First-principles data

CsCr2F6 (space group #74) by r²SCAN+rVV10 => largest atomic moment 2.88 μB, magnetisation 0.58 T, size of the spin polarisation at Fermi level 100 %
MnPtO3 (space group #148) by r²SCAN+rVV10 => largest atomic moment 3.96 μB, magnetisation 0.00 T, lead of parallel spins over the best other order -40 meV per magnetic atom